reaction Rh(acac)(CO)2(g) + 3 NH3(g) → Rh(s) + 3 HCN(g) + 4 CO(g) + 13/2 H2(g), acac: acetylacetonate / r2SCAN+rVV10//rev-vdW-DF2 (remark: this method missed its lab check, putting depositions too far uphill) / ΔE_rxn (electronic) 12.06 eV / ΔG_rxn (200 °C, each gas at 1 bar) 4.13 eV / ΔG_rxn (300 °C, each gas at 1 bar) 2.84 eV / ΔG_rxn (400 °C, each gas at 1 bar) 1.53 eV
reaction Ru(dmpd)2(g) + 14 NH3(g) → Ru(s) + 14 HCN(g) + 25 H2(g), dmpd: 2,4-dimethylpentadienyl / r2SCAN+rVV10//rev-vdW-DF2 (remark: this method missed its lab check, putting depositions too far uphill) / ΔE_rxn (electronic) 34.57 eV / ΔG_rxn (200 °C, each gas at 1 bar) 13.46 eV / ΔG_rxn (300 °C, each gas at 1 bar) 10.24 eV / ΔG_rxn (400 °C, each gas at 1 bar) 6.97 eV
reaction MoCl5(g) + 5/4 CH3OH(g) → Mo(s) + 5/4 CO(g) + 5 HCl(g) / RPBE//rev-vdW-DF2 (remark: this method missed its lab check, putting depositions too far uphill) / ΔE_rxn (electronic) 2.28 eV / ΔG_rxn (200 °C, each gas at 1 bar) -0.76 eV / ΔG_rxn (300 °C, each gas at 1 bar) -1.28 eV / ΔG_rxn (400 °C, each gas at 1 bar) -1.80 eV
the reaction Ir(C2H4)2(acac)(g) + 1/6 Zn(C2H5)2(g) → Ir(s) + 1/6 Zn(g) + 2 C2H4(g) + 11/6 C2H2(g) + 2 CO(g) + 5/2 H2(g), acac: acetylacetonate / rev-vdW-DF2 (remark: this method missed its lab check, putting depositions too far uphill) / ΔE_rxn (electronic) 7.51 eV / ΔG_rxn (200 °C, each gas at 1 bar) 1.43 eV / ΔG_rxn (300 °C, each gas at 1 bar) 0.36 eV / ΔG_rxn (400 °C, each gas at 1 bar) -0.71 eV
reaction 2 Ni(CH2CHCH2)2(g) + 4 SiHCl3(g) → Ni2Si(s) + 3 SiCl4(g) + 4 CH3CHCH2(g) / rev-vdW-DF2 (remark: this method missed its lab check, putting depositions too far uphill) / ΔE_rxn (electronic) -4.92 eV / ΔG_rxn (200 °C, each gas at 1 bar) -5.36 eV / ΔG_rxn (300 °C, each gas at 1 bar) -5.51 eV / ΔG_rxn (400 °C, each gas at 1 bar) -5.65 eV
the reaction Mo((CH3)3CN)2(N(CH3)2)2(g) + 6 SiH2Cl2(g) → MoSi2(s) + 2 CH3C(CH2)CH3(g) + 4 SiHCl3(g) + 2 CH3NCH2(g) + 6 H2(g) + N2(g) / RPBE//rev-vdW-DF2 (remark: this method missed its lab check, putting depositions too far uphill) / ΔE_rxn (electronic) 1.20 eV / ΔG_rxn (200 °C, each gas at 1 bar) -4.58 eV / ΔG_rxn (300 °C, each gas at 1 bar) -5.59 eV / ΔG_rxn (400 °C, each gas at 1 bar) -6.62 eV
the reaction Ir(acac)3(g) + 5 AlH(CH3)2(g) → IrAl(s) + 4 AlH2(CH3)(g) + 3 CH2CCHCCH(g) + 6 CO(g) + 12 H2(g), acac: acetylacetonate / rev-vdW-DF2 (remark: this method missed its lab check, putting depositions too far uphill) / ΔE_rxn (electronic) 22.85 eV / ΔG_rxn (200 °C, each gas at 1 bar) 6.94 eV / ΔG_rxn (300 °C, each gas at 1 bar) 4.30 eV / ΔG_rxn (400 °C, each gas at 1 bar) 1.66 eV
the reaction Ni(CO)4(g) + 2/3 Si3H8(g) → NiSi2(s) + 4 CO(g) + 8/3 H2(g) / optB88-vdW//rev-vdW-DF2 (remark: this method missed its lab check, putting depositions too far uphill) / ΔE_rxn (electronic) 1.51 eV / ΔG_rxn (200 °C, each gas at 1 bar) -1.61 eV / ΔG_rxn (300 °C, each gas at 1 bar) -2.20 eV / ΔG_rxn (400 °C, each gas at 1 bar) -2.79 eV
reaction 31 Mo(s) + Mo((CH3)3CN)2(N(CH3)2)2(g) → 12 Mo2C(s) + 4 Mo2N(s) + 15 H2(g) / rev-vdW-DF2 (remark: this method missed its lab check, putting depositions too far uphill) / ΔE_rxn (electronic) -6.05 eV / ΔG_rxn (200 °C, each gas at 1 bar) -17.39 eV / ΔG_rxn (300 °C, each gas at 1 bar) -19.00 eV / ΔG_rxn (400 °C, each gas at 1 bar) -20.66 eV
reaction Ti(CH3CH(CH3)O)4(g) + 2 SiH4(g) → TiSi2(s) + 4 CH3C(CH3)O(g) + 6 H2(g) / optB88-vdW//rev-vdW-DF2 (remark: this method missed its lab check, putting depositions too far uphill) / ΔE_rxn (electronic) 5.75 eV / ΔG_rxn (200 °C, each gas at 1 bar) 0.27 eV / ΔG_rxn (300 °C, each gas at 1 bar) -0.71 eV / ΔG_rxn (400 °C, each gas at 1 bar) -1.69 eV
reaction IrCp(CO)2(g) + SiHCl3(g) + 3/2 H2(g) → IrSi(s) + CpH(g) + 2 CO(g) + 3 HCl(g) / optB88-vdW//rev-vdW-DF2 (remark: this method missed its lab check, putting depositions too far uphill) / ΔE_rxn (electronic) 2.21 eV / ΔG_rxn (200 °C, each gas at 1 bar) 0.41 eV / ΔG_rxn (300 °C, each gas at 1 bar) 0.04 eV / ΔG_rxn (400 °C, each gas at 1 bar) -0.31 eV
the reaction Ti(N(CH3)2)3Cp(g) + 8 Al(CH3)2Cl(g) + 9/2 H2(g) → Al3Ti(s) + AlCp(g) + 4 Al(CH3)Cl2(g) + 3 CH3NCH2(g) + 12 CH4(g) / optB88-vdW//rev-vdW-DF2 (remark: this method missed its lab check, putting depositions too far uphill) / ΔE_rxn (electronic) -1.47 eV / ΔG_rxn (200 °C, each gas at 1 bar) -4.07 eV / ΔG_rxn (300 °C, each gas at 1 bar) -4.69 eV / ΔG_rxn (400 °C, each gas at 1 bar) -5.28 eV
reaction 5 TaF5(g) + 37/4 SiHCl3(g) + 37/4 H2(g) → Ta5Si3(s) + 25/4 SiF4(g) + 111/4 HCl(g) / optB88-vdW//rev-vdW-DF2 (remark: this method missed its lab check, putting depositions too far uphill) / ΔE_rxn (electronic) 13.51 eV / ΔG_rxn (200 °C, each gas at 1 bar) 7.47 eV / ΔG_rxn (300 °C, each gas at 1 bar) 6.21 eV / ΔG_rxn (400 °C, each gas at 1 bar) 4.97 eV